Calculated properties

| Formula | Symmetry | Method | Remark | Calculated bandgap energy [eV] |
|---|---|---|---|---|
| In2TeS5 | P-1 | r²SCAN+rVV10 | - | 1.6 |
| Bi2FePdO6 | Pc | r²SCAN+U+rVV10 | - | 0.9 |
| Y3TcO7 (yttrium technetium oxide) | C2221, #20 | hybrid DFT (HSE06) | - | 2.0 |
| Sc2GeS5 | P63/mmc, #194 | r²SCAN+rVV10 | - | 1.0 |
| CdTh5Te4 (cadmium thorium telluride) | P4/mmm, #123 | hybrid DFT (HSE06) | - | 0.0 |
| LiLa2MoO6 (lithium lanthanum molybdenum oxide) | P21/c, #14 | hybrid DFT (HSE06) | - | 1.6 |
| Fe7Ga4Al4 | P-43m | DFT-PBEsol | - | 0.0 |
| LiBaAs (lithium barium arsenide) | P-6m2, #187 | hybrid DFT (HSE06) | - | 1.2 |
| KCoAs | P4/nmm | hybrid DFT (HSE06) | - | 0.0 |
| GaGeSi2N5 | P21/m | DFT (r2SCAN) | - | 3.2 |
| RbNdTa2O6 | Pmma | DFT (r2SCAN) | 4f levels left out | 0.0 |
| Mg3MoN4 (magnesium molybdenum nitride) | Fmm2, #42 | DD-RSH-CAM with spin-orbit coupling | - | 2.4 |